Tl2NiMnO6 [P21/c], (010) surface by r2SCAN+U → specific surface energy 1.2 J/m2
DyCuZnSi2 [I-4m2] by DFT-r2SCAN → average volume per atom 16 Å^3/atom
Cu2AlBSe4 [I-4] by DFT-r2SCAN → r2SCAN phonon thermal conductivity in the a direction at 300 K from Boltzmann transport theory 4.87 W/(m·K), lattice thermal conductivity along the b axis at 300 K (BTE, r2SCAN) 4.87 W/(m·K), r2SCAN BTE lattice thermal conductivity along c at 300 K 5.37 W/(m·K), phonon MFP at 50% of cumulative κL at 300 K from the Boltzmann transport equation with r2SCAN 112.2 nm, lattice contribution to the thermal conductivity at 300 K (directional average, single isotope per element, r2SCAN + BTE) 5.12 W/(m·K), four-phonon scattering rate of heat-carrying phonons normalized to their total rate at 300 K (Boltzmann equation, r2SCAN functional) 8.6 %
CaMoO₃ [No. 62] by r2SCAN+U → largest atom-resolved magnetic moment 1.02 μ_B, saturation magnetisation μ_0M_s 0.00 T, energy of the lowest non-ferromagnetic order relative to the ferromagnetic state -62 meV per magnetic atom
ThBiSb [No. 62] by r2SCAN+rVV10 → average volume per atom 31 Å^3/atom
Mg₁₉BeSe₂₀ [No. 156], gap: G0W0, wavelength: 589, thickness: 500 by r2SCAN with independent particles and G0W0's gap, where absorption reaches 1 per μm (remark: by direct transitions alone, 1.79 eV above the indirect gap) → photon energy at which the absorption coefficient reaches 1 μm⁻¹ 3.48 eV
RbZnBrCl₂ [No. 62], gap: G0W0 by the Bethe-Salpeter equation (on r2SCAN's bands) → BSE binding energy of the lowest singlet exciton 0.853 eV, splitting between the lowest singlet and the lowest bright exciton 0.000 meV, offset above S1 of the lowest singlet exciton that is not optically dark 0.000 meV, total oscillator strength of the first bright excitonic transition 0.68 per nm³, oscillator strength f of the lowest-energy bright exciton, maximized over light polarization 2.0 per nm³, singlet–triplet exchange splitting of the lowest exciton 241.0 meV
Mg2Ga2C5N10 [C2] by a learned potential, on a structure that the potential relaxed and DFT didn't → volume of the MLFF-optimized structure without DFT optimization 14.57 Å^3/atom, MLIP formation energy (MLIP-relaxed structure, no DFT relaxation) -0.192 eV atom⁻¹, MLP-predicted formation energy with respect to competing phases for a structure relaxed by the MLP only, without DFT 248 meV atom⁻¹